NiAu₂In [No. 123], Va(Ni)⁰ center, supercell of 32 atoms / optPBE-vdW / DOS within ~0.4 eV of EF: 0.454 states/eV per atom
YSc₃C₂S₂ [No. 156], Va(S)⁰ center (next to 6 Sc), 32-atom cell, μi = μi(pure element) / GAM (remark: doubtful: it includes the strain energy of another functional's geometry) / ΔEf: 3.32 eV
Cs5H4Br [C2/m] / PET-OMat-S (machine-learned potential) / volume: 37.4 Å^3/atom
shcherbinaite (V₂O₅), Ga(V) center, on 1 of 8 sublattice sites / r2SCAN meta-GGA (remark: doubtful: two programs disagree under PBEsol) / volume change per atom: -1.149 %